Simulation summary

[r²SCAN] ZrIr2In (P4/mmm): bulk resistivity at room temperature = 9.4 μΩ·cm
[PBEsol] NbIrAgPt (Pmmm), on the lattice of NbIrRhPt: bulk resistivity at room temperature = 31.9 μΩ·cm
[r²SCAN] TaAlB (Cmcm): bulk resistivity at room temperature = 16.4 μΩ·cm
[PBEsol] Nb5CN4 (#187): bulk resistivity at room temperature = 20.6 μΩ·cm
[PBEsol] Nb5Sn (Cmmm): bulk resistivity at room temperature = 44.8 μΩ·cm
[PBEsol] Ba3Y (P-6m2): bulk resistivity at room temperature = 101.7 μΩ·cm
[r²SCAN] GaPd2Zr (#194): bulk resistivity at room temperature = 27.9 μΩ·cm
[PBEsol] MoWTaAg (#35): bulk resistivity at room temperature = 19.8 μΩ·cm
[r²SCAN] Zn2InTi3 (#123): bulk resistivity at room temperature = 35.2 μΩ·cm
[r²SCAN] IrCu2 (#63): bulk resistivity at room temperature = 16.8 μΩ·cm
[r²SCAN] NiRu (#156): bulk resistivity at room temperature = 21.3 μΩ·cm
[r²SCAN] CaAu2GaAl (I-4m2): bulk resistivity at room temperature = 17.3 μΩ·cm
[r²SCAN] CuPdCa2P2 (#187): bulk resistivity at room temperature = 21.4 μΩ·cm
[PBEsol] W3Mo (Cmcm): bulk resistivity at room temperature = 5.4 μΩ·cm
[r²SCAN] D019 WIr3 (P63/mmc): bulk resistivity at room temperature = 18.1 μΩ·cm
[PBEsol] MgSc3Ir2 (P4/mmm): bulk resistivity at room temperature = 17.8 μΩ·cm